First-principles data

DFT (r2SCAN) gives Cs2Pd2PtSe4 [Fmmm] a ⟨ε_∞⟩ of 6.422 and a long-wavelength refractive index n_∞ averaged over polarisation directions of 2.534.